DFT results

Task: estimate the r2SCAN meta-GGA result for CoTi3Zr3SeS (P-6).
Answer: mean atomic volume 17 Å3/atom

Q: What does MACE-MPA-0 (machine-learned potential) give for CdSnPAs (I212121)?
A: The mean atomic volume is 28 Å3/atom.

Q: What does DFT (PBEsol) give for Ir3Ge (iridium germanide) (I4/mcm)?
A: The mean atomic volume is 14 Å3/atom.

Q: What does DFT (PBEsol) give for MgY4Te5 (I4/m)?
A: The mean atomic volume is 28 Å3/atom.

Task: estimate the DFT (PBEsol) result for BaSr2Ag6 intermetallic (P6/mmm).
Answer: mean atomic volume 26 Å3/atom

Q: What does DFT (PBEsol) give for Co3PtNi2 intermetallic (I41/amd)?
A: The mean atomic volume is 11 Å3/atom.

Task: estimate the PET-MAD-S 1.6 (machine-learned potential) result for Sn4Pb6S6Te3Se (Cm).
Answer: mean atomic volume 29 Å3/atom

Q: What does r2SCAN meta-GGA give for Hg5CdS2Se2Te2 (C2)?
A: The mean atomic volume is 30 Å3/atom.

Q: What does r2SCAN meta-GGA give for Co4La2SiGeN2 (Amm2)?
A: The mean atomic volume is 14 Å3/atom.

Task: estimate the rVV10 result for InSbTe3 (Pnma).
Answer: mean atomic volume 36 Å3/atom

Task: estimate the DFT (PBEsol) result for AgCu2GaTe4 (silver copper gallium telluride) (Amm2).
Answer: mean atomic volume 27 Å3/atom

Task: estimate the SG4 result for YBiS (yttrium bismuth sulfide) (P4/nmm).
Answer: mean atomic volume 25 Å3/atom

Task: estimate the DFT (PBEsol) result for Ag2HgBr4 (silver mercury bromide) (Fmm2).
Answer: mean atomic volume 31 Å3/atom

Q: What does DFT (PBEsol) give for Co2Pd4Ni5 (C2/m)?
A: The mean atomic volume is 12 Å3/atom.

Q: What does PET-MAD-S 1.6 (machine-learned potential) give for Li3LaAu4 intermetallic (C2/m)?
A: The mean atomic volume is 19 Å3/atom.

Task: estimate the MEAM (force field) result for MnCo3 intermetallic (I4/mmm).
Answer: mean atomic volume 11 Å3/atom

Task: estimate the r2SCAN meta-GGA result for Al4P2BiAs (I-4).
Answer: mean atomic volume 23 Å3/atom

Q: What does r2SCAN meta-GGA give for ScGa2AlO6 (scandium gallium aluminum oxide) (C2/c)?
A: The mean atomic volume is 11 Å3/atom.

Q: What does SevenNet-0 (machine-learned potential) give for LuSc3In2F14 (lutetium scandium indium fluoride) (Imm2)?
A: The mean atomic volume is 15 Å3/atom.

Task: estimate the r2SCAN meta-GGA result for Mg3NiAu2 intermetallic (P4/mmm).
Answer: mean atomic volume 16 Å3/atom

Q: What does r2SCAN meta-GGA give for Sc4BBi2 (I4/mmm)?
A: The mean atomic volume is 23 Å3/atom.

Q: What does PET-OMat-S (machine-learned potential) give for Ta3Nb5 (Im-3m)?
A: The mean atomic volume is 18 Å3/atom.

Q: What does MEAM (force field) give for Fe2CoNi2 intermetallic (R-3m)?
A: The mean atomic volume is 11 Å3/atom.

Task: estimate the SevenNet-0 (machine-learned potential) result for Nb2TiGe2 (niobium titanium germanide) (P4/mbm).
Answer: mean atomic volume 17 Å3/atom